Calculated properties

DFT-r2SCAN predicts that Al5IrNiCo2Pt (space group Cm) (remark: doubtful: the reference from which the result counts may be unsound) has an energy of mixing from PtCo2Ni2Al5 and PtCo2Ir2Al5 in the R3m structure of -14.03 meV/atom.